DFT results

r2SCAN+rVV10 predicts that Fr2KSbBr6 (Fm-3m) has a volume of 39.9 A^3/atom.
r2SCAN predicts that RhPd4Zn5 (P4/mmm) has a volume of 13.8 A^3/atom.
r2SCAN+rVV10 predicts that HoYAg₂Te₄ (Cmm2) has a volume of 29.0 A^3/atom.
r2SCAN gives Hf₇As₄ (C2/m) a volume of 19.1 A^3/atom.
r2SCAN predicts that NbAgZn₂ (P4/mmm) has a volume of 15.7 A^3/atom.
r2SCAN predicts that CrPd₅P (P4/mmm) has a volume of 14.9 A^3/atom.
r2SCAN gives La₂PdZn₄Si₃ (P4̄m2) a volume of 18.6 A^3/atom.
r2SCAN+U predicts that Sr2La2CuMnO8 (Pmmm) has a volume of 13.2 A^3/atom.
r2SCAN gives BaPt₂Sn (Pnma) a volume of 25.1 A^3/atom.
r2SCAN+rVV10 predicts that KSr₂LaTe₄ (P2/m) has a volume of 37.1 A^3/atom.
r2SCAN predicts that LaSc₂O₄ (Fd3̄m) has a volume of 14.3 A^3/atom.
r2SCAN+rVV10 gives Ac₃NCl₆ (P1̄) a volume of 28.6 A^3/atom.